Calculated properties

bare monoclinic HfO2(-111), surface Hf atom (bonded to 6 O, and to N of the adsorbate; 0.8 Å below the adsorbate-free surface's top heavy atom; one of 2 alike) beside intact adsorbed Hf(NEtMe)4, coverage 0.76 per nm² by HSE06 ΔSCF on r2SCAN+rVV10 geometries (remark: its lab check passed, but had no case like this; less sure for a transition metal in a compound) → hafnium 4f7/2 core-electron binding energy shift (ΔCEBE) from the same level in the substrate -0.24 eV